PdTe5 in P2/m / r2SCAN+rVV10 / interband ε2 (0.5 eV): 103 / interband ε2 (0.75 eV): 101 / interband ε2 (1 eV): 56 / interband ε2 (1.25 eV): 38 / interband ε2 (1.5 eV): 34 / interband ε2 (2 eV): 18
tetragonal Ag3 Al1 Ba2 Zn4 in P-4m2, No. 115 / r²SCAN / interband ε2 (3 eV): 5.7 / interband ε2 (5 eV): 3.9
orthorhombic Al1 Cr1 O8 Pt2 in Immm, No. 71 / r²SCAN / interband ε2 (3 eV): 4.0 / interband ε2 (5 eV): 6.1
cubic Mn2 Pt1 Zn1 in F-43m, No. 216 / r²SCAN / interband ε2 (3 eV): 17 / interband ε2 (5 eV): 6.7
hexagonal Cu5 In1 in P-62m, No. 189 / r²SCAN / interband ε2 (3 eV): 6.3 / interband ε2 (5 eV): 6.7
orthorhombic Ca2 Ge1 Rh1 in Amm2, No. 38 / r²SCAN / interband ε2 (3 eV): 6.0 / interband ε2 (5 eV): 4.3
tetragonal Fe1 Pt5 Ti4 in P4/mmm, No. 123 / r²SCAN / interband ε2 (3 eV): 16 / interband ε2 (5 eV): 11
trigonal Ag1 Au2 Ba1 Ga2 in P-3m1, No. 164 / r²SCAN / interband ε2 (0.5 eV): 31 / interband ε2 (0.75 eV): 16 / interband ε2 (1 eV): 11 / interband ε2 (1.25 eV): 19 / interband ε2 (1.5 eV): 19 / interband ε2 (2 eV): 15
hexagonal Ga1 Hf5 Sb3 in P6_3/mcm, No. 193 / r²SCAN / interband ε2 (0.5 eV): 66 / interband ε2 (0.75 eV): 49 / interband ε2 (1 eV): 43 / interband ε2 (1.25 eV): 37 / interband ε2 (1.5 eV): 32 / interband ε2 (2 eV): 21
monoclinic Ni1 Zn11 Zr1 in C2/m, No. 12 / r²SCAN / interband ε2 (0.5 eV): 78 / interband ε2 (0.75 eV): 61 / interband ε2 (1 eV): 41 / interband ε2 (1.25 eV): 29 / interband ε2 (1.5 eV): 20 / interband ε2 (2 eV): 20
Y8As3PS4 in R-3m / r²SCAN / interband ε2 (0.5 eV): 5.6 / interband ε2 (0.75 eV): 2.6 / interband ε2 (1 eV): 1.3 / interband ε2 (1.25 eV): 0.70 / interband ε2 (1.5 eV): 0.47 / interband ε2 (2 eV): 0.69
rhombohedral Ag1 Ni1 Pt2 in R-3m, No. 166 / r²SCAN / interband ε2 (0.5 eV): 65 / interband ε2 (0.75 eV): 46 / interband ε2 (1 eV): 32 / interband ε2 (1.25 eV): 27 / interband ε2 (1.5 eV): 22 / interband ε2 (2 eV): 15
monoclinic Au2 Ba5 Zn5 in C2/m, No. 12 / r²SCAN / interband ε2 (0.5 eV): 74 / interband ε2 (0.75 eV): 51 / interband ε2 (1 eV): 30 / interband ε2 (1.25 eV): 21 / interband ε2 (1.5 eV): 15 / interband ε2 (2 eV): 11
orthorhombic Ag1 Au6 Pd1 in Amm2, No. 38 / r²SCAN / interband ε2 (3 eV): 8.8 / interband ε2 (5 eV): 4.8
Ca5Cu2Zn in I4/mcm / r²SCAN / interband ε2 (0.5 eV): 68 / interband ε2 (0.75 eV): 47 / interband ε2 (1 eV): 40 / interband ε2 (1.25 eV): 21 / interband ε2 (1.5 eV): 15 / interband ε2 (2 eV): 8.1
cubic Au3 Ni4 O12 Y1 in Im-3, No. 204 / r2SCAN+U / interband ε2 (3 eV): 4.5 / interband ε2 (5 eV): 6.6
tetragonal In2 La1 Pd9 in P4/mmm, No. 123 / r²SCAN / interband ε2 (3 eV): 12 / interband ε2 (5 eV): 7.4
hexagonal Au1 Cu6 Ge1 in P-6m2, No. 187 / r²SCAN / interband ε2 (3 eV): 9.0 / interband ε2 (5 eV): 6.2
monoclinic S4 Sb1 Ta1 in P2/m, No. 10 / r2SCAN+rVV10 / interband ε2 (0.5 eV): 7.4 / interband ε2 (0.75 eV): 7.3 / interband ε2 (1 eV): 8.6 / interband ε2 (1.25 eV): 12 / interband ε2 (1.5 eV): 22 / interband ε2 (2 eV): 6.0
rhombohedral Ba1 La1 Pt2 in R-3m, No. 166 / r²SCAN / interband ε2 (3 eV): 14 / interband ε2 (5 eV): 4.9
tetragonal Au1 Co1 Nb2 in P4/mmm, No. 123 / r²SCAN / interband ε2 (3 eV): 16 / interband ε2 (5 eV): 9.7
orthorhombic Hf2 In3 Mg1 in Cmmm, No. 65 / r²SCAN / interband ε2 (3 eV): 18 / interband ε2 (5 eV): 8.7
HfZr2NiRh2Al3 in Amm2 / r²SCAN / interband ε2 (3 eV): 15 / interband ε2 (5 eV): 9.6
orthorhombic Co1 P1 W1 in Pnma, No. 62 / r²SCAN / interband ε2 (3 eV): 19 / interband ε2 (5 eV): 13